| Formula | Space group | Functional | Remark | Top optical phonon [cm⁻¹] |
|---|---|---|---|---|
| intermetallic La$_{2}$EuCaMg$_{2}$ | I4/mmm, no. 139 | GGA-PBEsol | without LO-TO splitting | 205 |